formula & symmetry & theory & result \\
\hline
CaAcAgTe$_{3}$ & P2$_{1}$/m, #11 & r2SCAN+rVV10 & electric field gradient (EFG) V$_{zz}$ at actinium nuclei -13.1 ×10²¹ V/m²; asymmetry parameter η of the Ac EFG tensor 0.40 \\
TaSe$_{3}$ & P2$_{1}$/m, #11 & r2SCAN+rVV10 & electric field gradient (EFG) V$_{zz}$ at tantalum nuclei 16.4 ×10²¹ V/m²; asymmetry parameter η of the Ta EFG tensor 0.26; magnitude of C$_{Q}$(Ta) 1260 MHz; highest pure quadrupole resonance frequency of tantalum 268 MHz \\
Lu2CoB6 & Pbam & r²SCAN & electric field gradient (EFG) V$_{zz}$ at cobalt nuclei 4.12 ×10²¹ V/m²; asymmetry parameter η of the Co EFG tensor 0.22; magnitude of C$_{Q}$(Co) 41.9 MHz; highest pure quadrupole resonance frequency of cobalt 8.93 MHz \\
C7H7NO & P21/c & r2SCAN+rVV10 & electric field gradient (EFG) V$_{zz}$ at oxygen nuclei -15.1 ×10²¹ V/m²; asymmetry parameter η of the O EFG tensor 0.04; magnitude of C$_{Q}$(O) 9.33 MHz; highest pure quadrupole resonance frequency of oxygen 2.80 MHz; electric field gradient (EFG) V$_{zz}$ at nitrogen nuclei -3.85 ×10²¹ V/m²; asymmetry parameter η of the N EFG tensor 0.30 \\
ScRh$_{2}$B$_{3}$ & Cmcm, #63 & r²SCAN & electric field gradient (EFG) V$_{zz}$ at scandium nuclei 0.52 ×10²¹ V/m²; asymmetry parameter η of the Sc EFG tensor 0.58; magnitude of C$_{Q}$(Sc) 2.78 MHz; highest pure quadrupole resonance frequency of scandium 0.575 MHz \\
HoCr$_{2}$Si$_{2}$ & I4/mmm, #139 & r²SCAN & electric field gradient (EFG) V$_{zz}$ at chromium nuclei 2.19 ×10²¹ V/m²; asymmetry parameter η of the Cr EFG tensor 0.00; magnitude of C$_{Q}$(Cr) 7.93 MHz; highest pure quadrupole resonance frequency of chromium 3.96 MHz; electric field gradient (EFG) V$_{zz}$ at silicon nuclei 1.77 ×10²¹ V/m²; asymmetry parameter η of the Si EFG tensor 0.00 \\
CaZnSbH & P3m1 & r²SCAN & electric field gradient (EFG) V$_{zz}$ at hydrogen nuclei 0.46 ×10²¹ V/m²; asymmetry parameter η of the H EFG tensor 0.00; magnitude of C$_{Q}$(H) 0.032 MHz; highest pure quadrupole resonance frequency of hydrogen 0.024 MHz \\
CsLi$_{2}$As & Pmmn, #59 & r2SCAN+rVV10 & electric field gradient (EFG) V$_{zz}$ at cesium nuclei -9.50 ×10²¹ V/m²; asymmetry parameter η of the Cs EFG tensor 0.20; magnitude of C$_{Q}$(Cs) 0.788 MHz; highest pure quadrupole resonance frequency of cesium 0.168 MHz; electric field gradient (EFG) V$_{zz}$ at lithium nuclei 0.31 ×10²¹ V/m²; asymmetry parameter η of the Li EFG tensor 0.01 \\
Sc$_{12}$Co$_{5}$Al & Immm, #71 & r²SCAN & electric field gradient (EFG) V$_{zz}$ at aluminum nuclei 1.27 ×10²¹ V/m²; asymmetry parameter η of the Al EFG tensor 0.89; magnitude of C$_{Q}$(Al) 4.49 MHz; highest pure quadrupole resonance frequency of aluminum 1.21 MHz \\
Ba$_{6}$Si$_{5}$N$_{2}$ & Pmmn, #59 & r²SCAN & electric field gradient (EFG) V$_{zz}$ at nitrogen nuclei 1.72 ×10²¹ V/m²; asymmetry parameter η of the N EFG tensor 0.60; magnitude of C$_{Q}$(N) 0.849 MHz; highest pure quadrupole resonance frequency of nitrogen 0.764 MHz \\
V2MnNiIr2Al2 & P-4m2 & r²SCAN & electric field gradient (EFG) V$_{zz}$ at vanadium nuclei -1.22 ×10²¹ V/m²; asymmetry parameter η of the V EFG tensor 0.36; magnitude of C$_{Q}$(V) 1.53 MHz; highest pure quadrupole resonance frequency of vanadium 0.325 MHz; electric field gradient (EFG) V$_{zz}$ at manganese nuclei -0.72 ×10²¹ V/m²; asymmetry parameter η of the Mn EFG tensor 0.00 \\
Rb3LuP2 & Ibam & r2SCAN+rVV10 & electric field gradient (EFG) V$_{zz}$ at lutetium nuclei -15.5 ×10²¹ V/m²; asymmetry parameter η of the Lu EFG tensor 0.22; magnitude of C$_{Q}$(Lu) 1306 MHz; highest pure quadrupole resonance frequency of lutetium 279 MHz; electric field gradient (EFG) V$_{zz}$ at phosphorus nuclei 2.15 ×10²¹ V/m²; asymmetry parameter η of the P EFG tensor 0.07 \\
La$_{4}$ZrZn$_{5}$ & P4/mmm, #123 & r²SCAN & electric field gradient (EFG) V$_{zz}$ at zirconium nuclei 7.08 ×10²¹ V/m²; asymmetry parameter η of the Zr EFG tensor 0.00; magnitude of C$_{Q}$(Zr) 30.1 MHz; highest pure quadrupole resonance frequency of zirconium 9.04 MHz \\
CsLu(BH$_{4}$)$_{4}$ & I4$_{1}$/a, #88 & r²SCAN & electric field gradient (EFG) V$_{zz}$ at cesium nuclei -2.30 ×10²¹ V/m²; asymmetry parameter η of the Cs EFG tensor 0.00; magnitude of C$_{Q}$(Cs) 0.190 MHz; highest pure quadrupole resonance frequency of cesium 0.041 MHz; electric field gradient (EFG) V$_{zz}$ at lutetium nuclei 2.67 ×10²¹ V/m²; asymmetry parameter η of the Lu EFG tensor 0.00 \\
ScAg2Al & P63/mmc & r²SCAN & electric field gradient (EFG) V$_{zz}$ at aluminum nuclei 3.47 ×10²¹ V/m²; asymmetry parameter η of the Al EFG tensor 0.00; magnitude of C$_{Q}$(Al) 12.3 MHz; highest pure quadrupole resonance frequency of aluminum 3.70 MHz \\
Mg$_{5}$AgIn$_{2}$Ga$_{2}$ & P4/mbm, #127 & r²SCAN & electric field gradient (EFG) V$_{zz}$ at gallium nuclei 4.49 ×10²¹ V/m²; asymmetry parameter η of the Ga EFG tensor 0.24; magnitude of C$_{Q}$(Ga) 18.6 MHz; highest pure quadrupole resonance frequency of gallium 9.37 MHz \\